DFT results

| Formula | Symmetry | Method | Remark | Magnetic moment [μB per atom] |
|---|---|---|---|---|
| In15MoAs16 | #42 | r2SCAN+rVV10 | the magnetic order is undecided | 0.09 |
| NbHfO4 | #12 | r²SCAN | - | 0.00 |
| Cu8Ge | #63 | r2SCAN+rVV10 | - | 0.00 |
| VAl31O48 | #146 | r²SCAN | the magnetic order is undecided | 0.03 |
| V8GaMg7O16 | #2 | r²SCAN | - | 0.00 |
| Mo6Th2SrK2O24 | #2 | HSE | - | 0.00 |
| chalcopyrite-type LiPN2 | - | r²SCAN | - | 0.00 |
| BiSb3Te3 | #166 | r2SCAN+D4 | - | 0.00 |
| Sn3PdO8 | #166 | r2SCAN+U+rVV10 | - | 0.00 |
| AlScCO | #166 | r²SCAN | - | 0.00 |
| AsS2 | P21 | r2SCAN+rVV10 | - | 0.00 |
| HgCuAgSiSe4 | #82 | r2SCAN+rVV10 | - | 0.00 |
| FeBi2O6 | #150 | r2SCAN+U+rVV10 | - | 0.50 |
| CaLaCrMoO6 | Pc | r²SCAN | - | 0.10 |
| Y2LaGe4 | #71 | r²SCAN | - | 0.00 |
| Sc8Sb4Te3 | #12 | r²SCAN | - | 0.00 |